Calculated properties

1T-HfS₂ (P3̄m1, trigonal) by r2SCAN+D3(BJ) => electron effective mass 0.61 m_e
rhombohedral HfLa₂SrO₆ (R3̄, rhombohedral) by LDA => electron effective mass 0.53 m_e